Computed values

| Formula | Case | Functional | Remark | Segregation energy from a substitutional site in bulk Cu (negative if bound) [eV] |
|---|---|---|---|---|
| rhenium impurity at the CSL Σ3 (111)[1-10] symmetric tilt boundary in face-centred cubic copper | substituting for Cu 2.1 Å from the boundary plane, one solute atom per 0.66 nm² | DFT (r2SCAN) | this method missed its lab check | 0.00 |